DFT results

orthorhombic MgHg₂ZnS₄ (space group Pmn2₁, no. 31)
functional: HSE06
calculated band gap: 1.90 eV

BeB12N2 (space group C2/c)
functional: HSE06
calculated band gap: 3.32 eV

orthorhombic In₂ClF (space group Pmc2₁, no. 26)
functional: HSE06
calculated band gap: 0.74 eV

orthorhombic V₂SiO₄ (space group Pmma, no. 51)
functional: r²SCAN
calculated band gap: 1.08 eV